First-principles data

AlHf2TaO8 [I-4] / SCAN (remark: doubtful) / hole mass (harmonic mean over directions): 2.003 m_e
potassium bromide [Fm-3m], using the KI cell parameters / B3PW91 / calculated smallest direct gap: 5.470 eV [lab value: unstrained KBr (rock salt, Fm-3m): band gap 7.4 eV (mostly low-temperature values)]